Calculated properties

crystal; case; method; remark; result
O/InP(110) with 16.3 O atoms nm⁻² adsorbed on the originally clean surface; reaction O(g) → O(surface), 1.47 nm² surface cell; HSE06//r²SCAN+rVV10; "r2SCAN+rVV10 missed its lab check on metals; a rebuilt layer, which a real surface needn't reach"; cumulative average reaction energy up to this coverage, starting from zero -5.65 eV
initially bare monoclinic HfO2 (-111) surface at a HCl coverage of 6.9 nm⁻²; reaction HCl(g) → HCl(surface, split or whole), 1.31 nm² surface cell; HSE06//r²SCAN+rVV10; "not checked against measurements; a rebuilt layer, which a real surface needn't reach"; mean reaction energy between 5.3 nm⁻² and this coverage -0.42 eV
Ir(100) + 6.8 F/nm² (adsorbed on the bare surface); reaction F(g) → F(surface), 1.18 nm² surface cell; rev-vdW-DF2//r²SCAN+rVV10; r2SCAN+rVV10 missed its lab check; cumulative average reaction energy up to this coverage, starting from zero -3.86 eV
initially bare In0.5Ga0.5As(110), after adsorbing 1.4 Cl per nm²; reaction Cl(g) → Cl(surface), 1.46 nm² cell; rev-vdW-DF2//r²SCAN+rVV10; "r2SCAN+rVV10 missed its lab check on metals; a rebuilt layer, which a real surface needn't reach; the alloy is an ordered stand-in"; cumulative average reaction energy up to this coverage, starting from zero -3.16 eV
Au(100) + 23.8 H/nm² (adsorbed on the bare surface); reaction H(g) → H(surface), 1.34 nm² surface cell; rev-vdW-DF2//r²SCAN+rVV10; "r2SCAN+rVV10 missed its lab check; a rebuilt layer, which a real surface needn't reach"; cumulative average reaction energy up to this coverage, starting from zero -2.13 eV
diamond(100)-(2×1) whose dimer atoms each carry one H, with 3.0 HF adsorbed per nm²; reaction HF(g) → HF(surface, split or whole), 1.01 nm² surface cell; rev-vdW-DF2//r²SCAN+rVV10; "r2SCAN+rVV10 missed its lab check on metals; a rebuilt layer, which a real surface needn't reach"; "cumulative average reaction energy up to this coverage, starting from zero 0.11 eV; mean reaction energy between 2.0 nm⁻² and this coverage -0.44 eV"
initially clean monoclinic WO3(001) with 0.9 O atoms per nm² replaced by S; reaction O(surface) + 1/2 S2(g) → S(surface) + 1/2 O2(g), 1.08 nm² surface cell; RPBE//r²SCAN+rVV10; not checked against measurements; cumulative average reaction energy up to this coverage, starting from zero 1.80 eV
I-adsorbed Si(100) (θ = 10.2 I/nm², clean starting surface: p(2×2), buckled dimers); reaction 1/2 I2(g) → I(surface), 1.18 nm² surface cell; r²SCAN+rVV10; "this method missed its lab check on metals; a rebuilt layer, which a real surface needn't reach"; "cumulative average reaction energy up to this coverage, starting from zero -1.32 eV; mean reaction energy between 8.5 nm⁻² and this coverage -0.59 eV"
Cl/ZrN(100) with 7.2 Cl atoms nm⁻² adsorbed on the originally clean surface; reaction Cl(g) → Cl(surface), 0.84 nm² surface cell; r²SCAN+rVV10; not checked against measurements; cumulative average reaction energy up to this coverage, starting from zero -4.40 eV
bare buckled-dimer Ge(100), p(2×2) cell, following HCl adsorption to 6.3 × 10¹⁴ molecules cm⁻²; reaction HCl(g) → HCl(surface, split or whole), 1.28 nm² surface cell; r²SCAN+rVV10; "this method missed its lab check on metals; a rebuilt layer, which a real surface needn't reach"; mean reaction energy between 4.7 nm⁻² and this coverage -0.44 eV
4H-SiC(0001) with a full H monolayer on the surface Si atoms, after 9.2 nm⁻² of the H have been replaced by Cl; reaction H(surface) + HCl(g) → Cl(surface) + H2(g), 0.98 nm² surface cell; HSE06//r²SCAN+rVV10; "r2SCAN+rVV10 missed its lab check on metals; a rebuilt layer, which a real surface needn't reach; on the hexagonally stacked one of this polytype's two terraces"; "cumulative average reaction energy up to this coverage, starting from zero -0.40 eV; mean reaction energy between 6.1 nm⁻² and this coverage -0.02 eV"
initially bare Ag(100), after adsorbing 0.8 F per nm²; reaction HF(g) → F(surface) + 1/2 H2(g), 1.33 nm² cell; RPBE//r²SCAN+rVV10; r2SCAN+rVV10 missed its lab check; cumulative average reaction energy up to this coverage, starting from zero 0.37 eV
Cl/GaN(10-10) with 6.1 Cl atoms nm⁻² adsorbed on the originally clean surface; reaction Cl(g) → Cl(surface), 0.99 nm² surface cell; RPBE//r²SCAN+rVV10; "not checked against measurements; a rebuilt layer, which a real surface needn't reach"; cumulative average reaction energy up to this coverage, starting from zero -2.48 eV
initially bare Nb(110), after adsorbing 19.6 H per nm²; reaction 1/2 H2(g) → H(surface), 0.92 nm² cell; r²SCAN+rVV10; this method missed its lab check; "cumulative average reaction energy up to this coverage, starting from zero -0.90 eV; mean reaction energy between 13.0 nm⁻² and this coverage -0.58 eV"
H-adsorbed cubic TaN(100) (θ = 1.3 H/nm², initially adsorbate-free surface); reaction 1/2 H2(g) → H(surface), 0.77 nm² surface cell; r²SCAN+rVV10; "not checked against measurements; the starting surface has a lower form"; cumulative average reaction energy up to this coverage, starting from zero -0.48 eV
AlN(0001) with 0.75 ML F (relative to top-layer Al) and 2.0 HF nm⁻² adsorbed; reaction HF(g) → HF(surface, split or whole), 1.00 nm² surface cell; RPBE//r²SCAN+rVV10; "not checked against measurements; a rebuilt layer, which a real surface needn't reach; the polar slab has an unscreened field"; "cumulative average reaction energy up to this coverage, starting from zero -1.41 eV; mean reaction energy between 1.0 nm⁻² and this coverage -1.72 eV"
restructured clean β-Si3N4(0001) after a surface hydrogen uptake of 4.0 atoms nm⁻²; reaction H(g) → H(surface), 1.50 nm² surface cell; rev-vdW-DF2//r²SCAN+rVV10; "not checked against measurements; its edge-sharing tetrahedra may be unusually reactive"; cumulative average reaction energy up to this coverage, starting from zero -3.76 eV
Cu(100) + 7.9 S/nm² (adsorbed on the bare surface); reaction H2S(g) → S(surface) + H2(g), 1.01 nm² surface cell; RPBE//r²SCAN+rVV10; r2SCAN+rVV10 missed its lab check; cumulative average reaction energy up to this coverage, starting from zero -0.66 eV
initially bare Si0.5Ge0.5(100), with buckled dimers (p(2×2)), after adsorbing 4.9 H per nm²; reaction 1/2 H2(g) → H(surface), 1.23 nm² cell; r²SCAN+rVV10; "this method missed its lab check on metals; one random arrangement of the alloy"; "cumulative average reaction energy up to this coverage, starting from zero -0.84 eV; mean reaction energy between 3.3 nm⁻² and this coverage -0.86 eV"
initially bare tetragonal SrTiO3(001), TiO2-ended, after replacing 2.5 O per nm² by S; reaction O(surface) + H2S(g) → S(surface) + H2O(g), 1.21 nm² surface cell; r²SCAN+rVV10; "not checked against measurements; a rebuilt layer, which a real surface needn't reach"; "cumulative average reaction energy up to this coverage, starting from zero -0.19 eV; mean reaction energy between 0.8 nm⁻² and this coverage -0.34 eV"
1.5 S-for-O substitutions per nm² on initially bare bixbyite Y2O3(111); reaction O(surface) + H2S(g) → S(surface) + H2O(g), 1.94 nm² surface cell; RPA@PBEsol//r²SCAN+rVV10; not checked against measurements; cumulative average reaction energy up to this coverage, starting from zero -0.21 eV
bare anatase TiO2(001) after bromine-for-oxygen substitution (5.5 O nm⁻² replaced, Br:O exchange ratio 2:1); reaction O(surface) + Br2(g) → 2 Br(surface) + 1/2 O2(g), 1.28 nm² surface cell; r²SCAN+rVV10; "not checked against measurements; a rebuilt layer, which a real surface needn't reach; the starting surface has a lower form"; cumulative average reaction energy up to this coverage, starting from zero 0.23 eV
W(100) + 1.3 F/nm² (adsorbed on the bare surface); reaction HF(g) → F(surface) + 1/2 H2(g), 0.80 nm² surface cell; r²SCAN+rVV10; "this method missed its lab check; r2SCAN+rVV10's magnetism here may be an artefact"; cumulative average reaction energy up to this coverage, starting from zero -1.90 eV
initially bare rutile GeO2(110), after replacing 2.8 O per nm² by S; reaction O(surface) + 1/2 S2(g) → S(surface) + 1/2 O2(g), 1.07 nm² surface cell; RPBE//r²SCAN+rVV10; "not checked against measurements; sensitive to the slab's thickness"; cumulative average reaction energy up to this coverage, starting from zero 1.84 eV
restructured, hydroxylated h-La2O3(0001) surface bearing OH, after OH-to-Br exchange at 2.5 sites per nm²; reaction OH(surface) + HBr(g) → Br(surface) + H2O(g), 1.20 nm² surface cell; HSE06//r²SCAN+rVV10; "not checked against measurements; a rebuilt layer, which a real surface needn't reach"; mean reaction energy between 0.8 nm⁻² and this coverage -1.13 eV
monolayer MoS2, after adsorbing 8.6 H per nm²; reaction 1/2 H2(g) → H(surface), 1.40 nm² cell; HSE06//r²SCAN+rVV10; "not checked against measurements; a rebuilt layer, which a real surface needn't reach"; "cumulative average reaction energy up to this coverage, starting from zero 0.92 eV; mean reaction energy between 5.7 nm⁻² and this coverage 0.62 eV"
Ru(10-10) + 4.4 H/nm² (adsorbed on the bare surface); reaction 1/2 H2(g) → H(surface), 0.92 nm² surface cell; RPBE//r²SCAN+rVV10; "r2SCAN+rVV10 missed its lab check; its electronic state is in doubt; r2SCAN+rVV10's magnetism here may be an artefact"; "cumulative average reaction energy up to this coverage, starting from zero -0.43 eV; mean reaction energy between 2.2 nm⁻² and this coverage -0.44 eV"
O/GaAs(110) with 8.9 O atoms nm⁻² adsorbed on the originally clean surface; reaction 1/2 O2(g) → O(surface), 1.35 nm² surface cell; RPBE//r²SCAN+rVV10; "r2SCAN+rVV10 missed its lab check on metals; a rebuilt layer, which a real surface needn't reach"; "cumulative average reaction energy up to this coverage, starting from zero -2.11 eV; mean reaction energy between 4.4 nm⁻² and this coverage -2.07 eV"
hydroxylated rutile SnO2(110), with 4.7 terminal OH and 4.7 bridging OH per nm², after replacing 2.3 OH per nm² by Br; reaction OH(surface) + HBr(g) → Br(surface) + H2O(g), 1.29 nm² cell; rev-vdW-DF2//r²SCAN+rVV10; "not checked against measurements; sensitive to the slab's thickness"; "cumulative average reaction energy up to this coverage, starting from zero -0.41 eV; mean reaction energy between 0.8 nm⁻² and this coverage -0.38 eV"
initially bare surface of amorphous Al2O3 with sulfur replacing 9.9 oxygen atoms per square nanometer; reaction O(surface) + H2S(g) → S(surface) + H2O(g), 1.11 nm² surface cell; r²SCAN+rVV10; "not checked against measurements; a rebuilt layer, which a real surface needn't reach; one patch of a glass that a learned potential made; the slab may be too thin"; "cumulative average reaction energy up to this coverage, starting from zero 0.73 eV; mean reaction energy between 7.2 nm⁻² and this coverage 0.93 eV"
Rh(111) + 8.0 F/nm² (adsorbed on the bare surface); reaction F(g) → F(surface), 0.75 nm² surface cell; rev-vdW-DF2//r²SCAN+rVV10; "r2SCAN+rVV10 missed its lab check; r2SCAN+rVV10's magnetism here may be an artefact"; cumulative average reaction energy up to this coverage, starting from zero -3.64 eV
initially bare α-quartz SiO2(0001), closed by siloxane bridges, after replacing 4.9 O per nm² by S; reaction O(surface) + 1/2 S2(g) → S(surface) + 1/2 O2(g), 1.44 nm² surface cell; rev-vdW-DF2//r²SCAN+rVV10; not checked against measurements; cumulative average reaction energy up to this coverage, starting from zero 2.82 eV